Simulation summary

Compound; Space group; Functional; Result
Sr3ZnSb2O9; #164; r2SCANh; ΔHf -2.33 eV atom⁻¹
nickel(II) metaphosphate; #15; r2SCAN+U; atomic volume 11.1 Å^3/atom